activated complex in the gas-phase reaction between HfCl4 and Si(OCH3)(OSiH3)3 yielding Hf(CH3O)Cl3 and SiCl(OSiH3)3, singlet path; second reactant: a molecular model of a methoxy group; surface modeled: silica by ωB97X-D3(BJ) (remark: another of the model's groups binds in the highest saddle, which may lie too low) → Si-Cl distance (forming bond) 2.39 Å, Mayer bond order (MBO) of the Si–Cl bond being formed 0.57
homogeneous gas-phase protolytic reaction between SiCl4 and HN(CH3)2 producing SiCl3N(CH3)2 and HCl by ωB97X-D3(BJ) → reacting Si-Cl bond length in reactant 1 2.02 Å, MBO of the reacting Si–Cl bond in reactant 1 1.25, q_Hirshfeld(Si) in the first reactant 0.34 e, length of the reacting H–N bond in the second reactant 1.01 Å, Mayer bond order of the reacting H-N bond in the second reactant 0.98